| compound | space group | theory | ε1 at 633 nm | ε″(633 nm) |
|---|---|---|---|---|
| HfZrGe4 | Amm2 | r²SCAN | 6.5 | 28 |
| LaPtIn4 | Cmcm | r²SCAN | -7.3 | 23 |
| ScPd6As | P4/mmm | r²SCAN | 6.2 | 30 |
| Mo2AlC MAX phase | - | r²SCAN | -1.4 | 15 |
| Mg14ZnSn | P-6m2 | r²SCAN | -33 | 15 |
| LaNiRuAs2 | P4/nmm | r²SCAN | 5.7 | 16 |
| Sc2HfNi3 | Cmmm | r²SCAN | 0.87 | 8.2 |
| Mg2RhIn | I-4m2 | r²SCAN | 8.8 | 23 |
| Ca3PdZn3 | C2/m | r²SCAN | -10 | 9.2 |
| Ba2ScPt4Sn3 | P-4m2 | r²SCAN | -2.7 | 10 |
| ScCoRuSi | F-43m | r²SCAN | 2.5 | 21 |
| MnFeB | Cmcm | r²SCAN | -1.5 | 24 |